We ran r2SCAN+rVV10 on Pd_4/TiC(100) (clean surface) (no chemical reaction with the support) (remark: this method missed its lab check) and found that its heaped or upright form energy, taken relative to the flat-lying form is 1.21 eV.

We ran HSE06+D3(BJ)//r2SCAN+rVV10 on Nb_2 on the (101) surface of α-cristobalite SiO2 bearing 4.9 F atoms per nm² (no chemical reaction with the support) (remark: the same calculation in r2SCAN+rVV10 missed its lab check; rests on an intact structure that is metastable against reacting with the surface; the flat form isn't level) and found that its heaped or upright form energy, taken relative to the flat-lying form is 0.77 eV.